First-principles data

At the HSE06 hybrid DFT level, Mn1 Ni1 O6 Tl2 [#146] shows a largest atomic magnetic moment of 2.72 Bohr magnetons and a magnetisation μ0M of 0.52 T. According to HSE06 hybrid DFT, B-Ta2O5 has a computed band gap Eg of 4.74 eV. Measurements on Ta2O5 (phase not stated) find a band gap of 4.0 eV (approximate). At the r2SCAN meta-GGA level, S2 Sb1 Tl1 [#166] shows an electron DOS mass of 0.468 m_0, an electron effective mass in the lightest direction of 0.192 m_0, a heaviest principal electron mass of 0.209 m_0, an energy of the next band above the CBM at the same k-point, relative to the CBM of 1.31 eV, a m*_DOS,h of 0.283 m_0 and an effective hole mass mh* along the direction of smallest mass of 0.272 m_0. According to HSE06, of the electrons alone, at long wavelengths, B3 Hg1 Li1 O6 [#4] has a birefringence Δn of 0.226 and a refraction index of 1.625. At the r2SCAN meta-GGA level, KScO2 [R-3m] (window: 100 140) shows a frequency of the most intense IR-active phonon from 100 to 140 cm⁻¹ of 128 1/cm, an IR intensity of the strongest mode between 100 and 140 cm⁻¹ of 2 km/mol per formula unit, a summed intensity of all IR-active modes within 100–140 cm⁻¹ per unit volume of 0.03 km/mol per Å³, a strength of the most intense infrared absorption line from 100 to 140 cm⁻¹, normalised to the whole-spectrum total of 0.0 % and a maximum phonon frequency ω_max at the Gamma point (no NAC) of 534 1/cm. At the r2SCAN+rVV10 level, As1 O4 Tl3 [#44] shows a magnetization M of 0.00 μB per atom. According to r2SCAN meta-GGA, B2 K1 Nb1 O6 [#148] has an optical dielectric constant of 3.48. According to r2SCAN meta-GGA, As1 Se3 Sn4 [#221] has a formation energy per atom of -0.29 eV atom⁻¹. According to Boltzmann equation in PET-MAD, on a structure that the potential relaxed and DFT didn't, B3 Be1 K1 N4 [#25] (temperature: 300) has an off-diagonal share of the lattice thermal conductivity at room temperature in an MLIP-based BTE calculation of 1 %, a 4ph share of the total scattering rate of heat-carrying phonons at room temperature (phonon BTE with an ML potential) of 9 % and a phonon mean free path at 50% cumulative lattice thermal conductivity at room temperature (BTE, machine-learning potential) of 23.0 nm. At the r2SCAN+rVV10 with independent particles and HSE06's gap level, Cl4 Cu2 I2 Zn1 [#3] shows an ion-clamped dielectric constant within the independent-particle approximation (IPA) of 19.61, a spread of the absorption onset energy E_onset between polarisations of 2.46 eV and a maximum theoretical power conversion efficiency (PCE) of a solar absorber layer 500 nm thick of 16.7 %. At the r2SCAN+rVV10 level, Ga1 P4 Si3 [#212] shows a density of 2.73 g/cc and a cohesive energy of 4.11 eV atom⁻¹. According to r2SCAN meta-GGA, La2 O7 Ti2 [#4] has a static relative permittivity of 61.5. In the lab, La2 O7 Ti2 (P21) shows a static permittivity of 47 (ceramic, at 7.8 GHz). According to r2SCAN+rVV10, from the optical spectrum, shandite-type Ni3Sn2S2 [R-3m] has an intraband plasma frequency of 3.43 eV. According to r2SCAN meta-GGA, K1 Rb1 S1 [#62] has an average volume per atom of 32.5 Å^3/atom. At the r2SCAN meta-GGA level, CaY2Co2 [R-3m] shows a density of 4.14 g/cc, a formation energy with respect to competing phases of -2 meV atom⁻¹, a cohesive energy of 4.05 eV atom⁻¹ and a total DOS at the Fermi energy of 0.52 per eV per atom. According to r2SCAN, of the electrons alone, Cl2 O2 W1 [#42] has a birefringence Δn of 0.069 and a refraction index of 1.996.